Relaxed structures from a DFT study of Ni on In's site at the In core of the 30° Shockley partial in InP (F-43m)

They can include metastable forms and reference structures, such as a clean host or a free molecule. Learned potentials proposed many of the starting structures, and made any amorphous part.

The defect in the dipole's cell (In287NiP288, net moment 3 μB), relaxed in r2SCAN:
576
Lattice="22.3452 -20.4671 0.9988 21.172 20.4671 -0.9253 0 0 16.707" pbc="T T T"
P 13.002 9.788 -0.4
P 27.515 9.777 -0.254
In 15.429 10.631 -0.276
In 29.912 10.644 -0.34
P 15.463 13.197 -0.254
P 17.895 6.385 -0.225
P 25.143 6.37 -0.191
In 20.314 7.224 -0.189
In 27.546 7.222 -0.248
P 20.284 9.781 -0.206
In 22.698 10.628 -0.201
P 22.699 13.185 -0.164
In 17.888 14.044 -0.176
In 25.105 14.038 -0.198
In 25.212 3.814 -0.126
P 17.961 16.605 -0.086
P 25.129 16.593 -0.115
In 20.386 17.477 -0.062
In 15.863 0.439 0.035
In 22.939 0.402 0.029
P 13.523 -0.481 0.14
In 27.961 -3.024 0.245
In 13.552 -3.037 0.29
P 30.52 -7.236 0.398
P 32.972 -3.751 0.382
In 11.18 -6.567 0.481
In 32.936 -6.337 0.491
P 11.227 -4.051 0.492
P 8.739 -7.282 0.619
In 6.346 -3.002 0.738
In 35.412 -2.927 0.843
P 6.39 -0.439 0.873
In 4.058 0.482 0.992
P 42.944 -0.431 1.088
In 40.549 0.441 1.147
P 4.404 3.014 1.244
P 35.61 -0.388 1.254
In 6.856 3.841 1.309
P 6.917 6.394 1.427
In 35.933 3.903 1.512
P 9.975 -0.637 1.631
P 35.985 6.449 1.552
In 9.352 7.206 1.623
P 11.892 2.921 1.721
P 33.528 3.129 1.691
In 31.149 7.287 1.706
P 31.138 9.832 1.729
In 11.785 10.667 1.669
In 14.302 3.825 1.846
P 14.243 6.383 1.768
P 28.765 6.384 1.831
P 16.651 9.787 1.823
In 26.312 10.627 1.842
In 28.819 3.824 1.901
P 21.526 6.372 1.907
In 16.668 7.227 1.853
In 23.936 7.22 1.898
P 23.904 9.778 1.885
In 19.072 10.633 1.88
P 19.09 13.193 1.916
P 26.305 13.184 1.876
In 21.505 14.048 1.933
P 31.266 -0.458 1.997
P 19.186 2.967 1.956
P 26.426 2.958 1.963
In 21.597 3.815 1.974
P 21.564 16.607 2.023
In 23.975 17.477 1.998
P 24.173 -0.461 2.114
In 12.245 0.41 2.142
In 19.355 0.415 2.135
In 26.567 0.401 2.084
In 21.939 -16.585 2.239
P 24.39 -10.589 2.249
P 21.938 -3.897 2.243
P 16.95 -0.431 2.185
P 19.532 -17.47 2.288
P 22.017 -14.034 2.32
In 24.425 -13.134 2.342
In 19.704 -9.804 2.287
P 19.596 -7.246 2.343
In 22.038 -6.477 2.261
In 17.108 -2.987 2.293
In 24.334 -3.019 2.266
In 33.507 0.662 2.327
In 17.222 -13.174 2.383
P 17.261 -10.626 2.401
In 26.814 -9.834 2.431
P 26.842 -7.268 2.381
In 14.761 -6.406 2.439
P 29.223 -3.853 2.362
P 14.711 -3.848 2.405
In 31.637 -2.965 2.401
In 29.253 -6.415 2.462
In 9.963 -3.102 2.475
P 31.72 -10.686 2.567
In 12.385 -9.817 2.562
P 12.361 -7.268 2.605
P 34.16 -7.222 2.605
In 7.534 -6.435 2.716
In 36.592 -6.4 2.824
P 7.559 -3.883 2.776
In 7.823 0.434 2.803
P 36.656 -3.837 2.911
In 39.104 -3.003 3.01
P 2.966 -0.431 3.097
In 0.577 0.45 3.149
P 39.367 -0.453 3.224
In 36.98 0.385 3.328
P 8.133 2.932 3.381
P 37.103 2.965 3.56
In 10.591 3.726 3.748
P 10.582 6.31 3.734
In 34.786 7.279 3.656
In 32.382 3.991 3.81
P 32.356 6.517 3.795
In 12.997 7.212 3.838
P 13.002 9.786 3.777
In 29.931 10.655 3.831
In 27.558 7.235 3.922
P 27.528 9.791 3.92
In 15.427 10.635 3.902
P 15.454 13.2 3.924
P 15.526 2.969 3.972
P 30.041 2.966 3.972
In 17.954 3.813 4.028
In 25.219 3.815 4.045
P 17.887 6.372 3.953
P 25.155 6.373 3.983
In 20.306 7.221 3.988
P 20.285 9.78 3.97
In 22.699 10.634 3.975
P 22.713 13.195 4.011
In 17.879 14.043 4.006
In 25.123 14.055 3.977
In 30.122 0.387 4.127
P 22.819 2.96 4.069
P 17.943 16.602 4.104
P 25.187 16.618 4.058
In 20.365 17.47 4.121
P 20.593 -0.463 4.204
P 27.738 -0.459 4.209
In 15.663 0.422 4.234
In 22.983 0.405 4.197
P 23.127 -17.462 4.325
In 25.547 -16.592 4.337
In 20.736 -3.025 4.325
In 18.325 -16.613 4.386
P 25.623 -14.04 4.43
In 20.812 -13.192 4.414
P 20.833 -10.639 4.435
In 23.267 -9.822 4.406
P 23.209 -7.259 4.419
In 18.396 -6.405 4.429
P 25.561 -3.858 4.379
P 18.324 -3.848 4.372
In 27.974 -3.007 4.424
P 13.222 -0.436 4.368
P 18.399 -14.056 4.463
In 28.048 -13.206 4.51
P 28.086 -10.648 4.526
In 16.041 -9.798 4.498
P 15.986 -7.247 4.508
In 25.621 -6.42 4.456
P 32.985 -3.734 4.547
In 13.479 -2.988 4.471
P 13.628 -10.648 4.61
In 30.507 -9.804 4.637
P 30.526 -7.228 4.569
In 11.117 -6.359 4.666
In 32.942 -6.322 4.662
P 11.059 -3.768 4.686
P 8.734 -7.258 4.795
In 6.432 -2.994 4.906
In 35.451 -2.975 5.011
P 6.731 -0.435 4.996
In 4.286 0.438 5.134
In 33.595 0.652 5.136
P 42.883 -0.438 5.284
In 40.497 0.437 5.358
P 4.44 2.991 5.41
P 35.842 -0.472 5.462
In 6.88 3.82 5.467
P 6.931 6.38 5.593
In 35.961 3.908 5.664
P 35.988 6.451 5.733
In 9.36 7.205 5.793
In 11.788 10.669 5.846
P 11.839 2.888 5.929
P 33.576 3.102 5.865
P 14.228 6.359 5.95
In 31.148 7.296 5.903
P 31.14 9.838 5.91
In 14.272 3.794 6.035
In 28.819 3.831 6.038
P 28.764 6.39 6.005
In 16.656 7.214 6.028
P 16.645 9.776 5.999
In 26.311 10.622 6.015
P 19.193 2.964 6.126
P 26.427 2.966 6.14
In 21.602 3.816 6.145
P 21.527 6.372 6.08
In 23.938 7.219 6.068
P 23.903 9.776 6.059
In 19.067 10.626 6.056
P 19.093 13.186 6.088
P 26.298 13.177 6.056
In 21.508 14.047 6.104
P 31.481 -0.384 6.205
P 21.573 16.606 6.189
In 23.983 17.485 6.157
P 16.971 -0.441 6.279
P 24.166 -0.45 6.313
In 19.37 0.41 6.262
In 26.557 0.411 6.29
In 21.928 -16.602 6.422
P 21.93 -3.848 6.445
In 17.109 -2.995 6.446
P 19.516 -17.475 6.465
P 22.004 -14.049 6.506
In 24.421 -13.19 6.523
P 24.443 -10.637 6.549
In 19.635 -9.792 6.529
P 19.588 -7.237 6.532
In 22.005 -6.408 6.502
P 14.714 -3.859 6.529
P 29.257 -3.823 6.534
In 24.341 -3.005 6.452
In 17.222 -13.18 6.563
P 17.219 -10.629 6.599
In 26.865 -9.806 6.606
P 26.863 -7.242 6.564
In 14.767 -6.415 6.594
In 29.283 -6.391 6.638
In 31.673 -2.917 6.571
In 12.104 0.403 6.563
P 31.724 -10.687 6.745
In 12.391 -9.822 6.689
P 12.364 -7.275 6.692
P 34.157 -7.22 6.78
In 7.527 -6.449 6.903
In 9.927 -3.101 6.914
In 36.591 -6.409 7.013
P 7.526 -3.902 6.997
P 36.649 -3.847 7.115
In 39.089 -2.993 7.199
P 3.004 -0.42 7.192
In 7.678 0.451 7.231
In 0.609 0.445 7.274
P 39.319 -0.441 7.453
In 36.938 0.468 7.566
P 8.086 2.968 7.586
P 9.93 -0.627 7.74
P 37.109 3.016 7.748
In 34.772 7.292 7.83
In 10.557 3.745 7.946
P 10.57 6.324 7.916
In 32.371 3.904 7.951
P 32.365 6.455 7.968
In 12.991 7.214 8.016
P 12.997 9.788 7.957
In 29.915 10.644 8.009
P 15.556 2.973 8.143
P 30.01 3.002 8.145
P 17.895 6.383 8.127
In 27.549 7.223 8.098
P 20.284 9.781 8.147
P 27.518 9.778 8.096
In 15.427 10.626 8.082
P 15.464 13.19 8.102
In 30.204 0.459 8.243
P 22.812 2.964 8.247
In 17.971 3.828 8.197
In 25.215 3.818 8.22
P 25.144 6.373 8.16
In 20.313 7.224 8.163
In 22.697 10.628 8.151
P 22.698 13.185 8.189
In 17.889 14.04 8.18
In 25.104 14.038 8.154
P 25.128 16.593 8.238
P 17.965 16.6 8.271
In 20.39 17.474 8.295
P 20.54 -0.438 8.392
P 27.815 -0.438 8.37
In 15.862 0.438 8.385
In 22.943 0.408 8.38
P 23.138 -17.469 8.497
In 25.561 -16.604 8.503
In 20.708 -2.993 8.519
P 13.523 -0.481 8.491
In 18.345 -16.606 8.573
P 18.401 -14.05 8.646
P 25.628 -14.05 8.611
In 20.812 -13.195 8.604
P 20.823 -10.64 8.627
In 23.24 -9.799 8.648
P 23.216 -7.24 8.607
In 18.373 -6.392 8.618
In 25.634 -6.403 8.641
P 18.298 -3.834 8.554
P 25.579 -3.842 8.557
In 13.553 -3.038 8.642
In 27.996 -2.992 8.593
In 28.057 -13.22 8.677
P 28.084 -10.655 8.709
In 15.999 -9.791 8.691
P 15.96 -7.235 8.692
P 32.968 -3.747 8.729
P 13.583 -10.623 8.792
In 30.508 -9.809 8.816
P 30.524 -7.232 8.751
In 11.181 -6.568 8.832
In 32.941 -6.335 8.842
P 11.228 -4.052 8.844
P 8.739 -7.282 8.971
In 6.345 -3.001 9.092
In 35.411 -2.964 9.191
P 6.389 -0.437 9.228
In 4.057 0.485 9.353
P 42.963 -0.436 9.453
In 40.573 0.434 9.514
P 35.657 -0.417 9.614
P 4.398 3.02 9.614
In 6.853 3.84 9.667
P 6.911 6.395 9.79
In 35.965 3.915 9.86
P 35.979 6.455 9.905
P 9.975 -0.637 9.983
In 9.35 7.205 9.981
In 11.777 10.662 10.028
P 11.892 2.92 10.074
P 33.549 3.154 10.071
P 14.243 6.381 10.121
In 31.148 7.293 10.055
P 31.138 9.836 10.083
In 14.303 3.823 10.199
In 28.812 3.838 10.241
P 28.764 6.393 10.184
In 16.669 7.224 10.206
In 23.935 7.223 10.248
P 16.652 9.784 10.179
P 23.905 9.779 10.236
In 19.072 10.63 10.234
In 26.313 10.628 10.192
P 26.306 13.184 10.228
P 19.185 2.969 10.309
P 26.424 2.968 10.315
In 21.596 3.818 10.325
P 21.525 6.374 10.259
P 19.091 13.19 10.271
In 21.506 14.045 10.288
P 31.307 -0.452 10.409
In 26.572 0.413 10.433
P 21.566 16.604 10.38
In 23.977 17.474 10.353
P 16.948 -0.429 10.536
P 24.178 -0.447 10.468
In 12.246 0.409 10.495
In 19.352 0.416 10.489
In 33.547 0.675 10.507
P 19.536 -17.477 10.644
In 21.945 -16.604 10.6
P 21.93 -3.842 10.614
In 17.108 -2.984 10.648
In 24.342 -3.002 10.629
P 22.008 -14.051 10.688
In 17.218 -13.179 10.745
In 24.425 -13.194 10.71
In 19.624 -9.79 10.722
P 19.586 -7.234 10.703
P 26.853 -7.248 10.746
In 22.002 -6.4 10.695
P 29.237 -3.839 10.718
P 17.209 -10.629 10.77
P 24.431 -10.639 10.76
In 26.854 -9.812 10.791
In 14.759 -6.405 10.795
In 29.271 -6.405 10.82
P 14.711 -3.848 10.757
In 9.964 -3.103 10.828
In 31.66 -2.983 10.771
P 31.706 -10.686 10.937
In 12.386 -9.816 10.916
P 12.36 -7.267 10.957
P 34.158 -7.226 10.959
In 7.534 -6.434 11.068
P 7.559 -3.882 11.129
In 36.593 -6.412 11.18
In 7.824 0.434 11.157
P 36.658 -3.846 11.265
In 39.107 -3.011 11.365
P 2.972 -0.434 11.456
In 0.587 0.449 11.514
P 39.369 -0.459 11.585
In 37.002 0.414 11.673
P 8.134 2.932 11.736
P 37.118 2.98 11.916
In 34.786 7.28 12.015
In 10.591 3.725 12.101
P 10.582 6.309 12.088
P 32.352 6.524 12.15
P 13.001 9.784 12.132
In 32.347 4.005 12.163
In 12.998 7.209 12.192
In 29.929 10.66 12.184
P 15.527 2.969 12.325
P 30.017 2.984 12.328
P 17.888 6.371 12.307
P 25.151 6.378 12.335
In 20.307 7.22 12.343
In 27.552 7.24 12.274
P 20.287 9.779 12.324
P 27.526 9.795 12.273
In 15.426 10.632 12.258
In 22.701 10.633 12.329
P 15.454 13.199 12.282
In 25.125 14.053 12.331
P 22.813 2.963 12.421
In 17.955 3.812 12.382
In 25.211 3.821 12.397
P 22.715 13.193 12.365
In 17.88 14.04 12.361
P 25.19 16.615 12.413
In 22.974 0.409 12.548
In 30.092 0.418 12.491
P 17.944 16.6 12.46
In 20.366 17.469 12.476
P 20.584 -0.454 12.564
P 27.728 -0.46 12.561
In 15.663 0.422 12.589
P 23.13 -17.463 12.691
In 18.346 -16.606 12.744
In 25.543 -16.574 12.712
P 25.562 -3.853 12.737
P 18.319 -3.842 12.729
In 20.729 -3.013 12.71
P 13.222 -0.437 12.721
P 18.397 -14.051 12.823
P 25.603 -14.015 12.828
In 20.81 -13.187 12.787
P 20.813 -10.635 12.808
P 23.2 -7.247 12.79
In 18.387 -6.398 12.8
In 25.615 -6.416 12.827
In 13.479 -2.988 12.826
In 27.976 -3.009 12.782
In 28.035 -13.199 12.868
P 28.04 -10.64 12.918
In 16.025 -9.795 12.881
In 23.241 -9.809 12.892
P 15.979 -7.245 12.865
P 30.518 -7.232 12.932
P 32.98 -3.756 12.914
P 13.615 -10.648 12.972
In 30.475 -9.808 13.007
In 11.118 -6.359 13.021
In 32.939 -6.347 13.023
P 11.059 -3.767 13.039
P 8.734 -7.255 13.147
In 6.433 -2.994 13.26
In 35.439 -2.997 13.357
P 6.734 -0.435 13.351
In 4.289 0.441 13.49
P 42.879 -0.439 13.641
In 40.496 0.445 13.717
In 33.545 0.67 13.666
P 35.788 -0.461 13.764
P 4.442 2.993 13.77
In 6.881 3.825 13.821
P 6.926 6.383 13.946
In 35.975 3.915 14.021
P 35.987 6.455 14.091
In 9.355 7.204 14.146
P 33.566 3.134 14.209
In 11.784 10.664 14.2
P 11.841 2.887 14.282
P 14.229 6.359 14.303
In 31.138 7.303 14.258
P 31.134 9.844 14.265
In 14.274 3.793 14.389
In 28.794 3.841 14.402
P 21.527 6.372 14.435
P 28.755 6.397 14.359
In 16.657 7.214 14.382
In 23.937 7.219 14.424
P 16.648 9.776 14.352
P 23.903 9.776 14.414
In 19.07 10.625 14.409
In 26.311 10.622 14.371
P 19.094 13.185 14.443
P 26.299 13.176 14.411
P 19.192 2.968 14.483
P 26.409 2.962 14.491
In 21.601 3.816 14.502
In 21.509 14.046 14.458
P 21.573 16.605 14.543
In 23.983 17.484 14.51
P 16.97 -0.44 14.635
P 31.426 -0.411 14.553
In 19.367 0.415 14.624
In 26.527 0.406 14.638
P 24.144 -0.463 14.661
P 19.522 -17.468 14.826
In 21.932 -16.586 14.785
P 21.927 -3.883 14.809
In 17.107 -2.994 14.807
In 24.327 -3.02 14.816
P 22.005 -14.037 14.869
In 17.226 -13.172 14.93
In 24.392 -13.086 14.914
In 19.663 -9.798 14.944
P 19.584 -7.239 14.884
P 26.847 -7.25 14.926
In 22.023 -6.457 14.926
P 14.712 -3.858 14.884
P 29.246 -3.831 14.894
In 31.669 -2.952 14.944
In 12.105 0.402 14.917
P 17.231 -10.624 14.963
In 26.748 -9.815 14.997
P 12.363 -7.274 15.048
In 14.765 -6.414 14.954
In 29.263 -6.402 15.001
P 31.718 -10.688 15.099
P 24.283 -10.533 15.109
In 12.385 -9.822 15.053
P 34.157 -7.226 15.139
In 7.528 -6.449 15.258
In 9.928 -3.101 15.268
In 36.588 -6.402 15.366
P 7.527 -3.902 15.35
P 36.64 -3.835 15.468
P 3.001 -0.422 15.542
In 39.084 -2.992 15.551
In 0.607 0.45 15.627
In 7.681 0.451 15.584
P 39.278 -0.433 15.788
In 36.894 0.48 15.926
P 8.089 2.968 15.937
P 9.931 -0.628 16.094
P 37.111 3.029 16.106
In 34.769 7.289 16.193
In 10.559 3.745 16.298
In 32.345 3.907 16.325
P 10.573 6.323 16.266
P 32.357 6.457 16.313
In 12.993 7.214 16.368
P 15.556 2.974 16.499
P 29.988 2.991 16.49
In 30.144 0.444 16.604
P 22.81 2.959 16.603
In 17.971 3.831 16.554
P 27.764 -0.467 16.707
P 20.538 -0.448 16.748
P 23.139 -17.465 16.852
In 18.352 -16.576 16.928
In 25.557 -16.585 16.853
P 21.055 -10.533 16.939
P 23.194 -7.523 16.935
P 25.549 -3.903 16.909
P 18.298 -3.838 16.908
In 20.712 -3.006 16.874
P 18.438 -14.016 17
P 25.62 -14.036 16.959
In 28.047 -13.211 17.029
In 20.848 -13.087 16.955
P 15.961 -7.238 17.047
In 25.54 -6.488 16.993
In 18.378 -6.4 16.972
P 28.069 -10.652 17.055
P 13.587 -10.625 17.149
In 16.006 -9.796 17.052
Ni 23.259 -9.836 17.072
In 30.491 -9.812 17.165
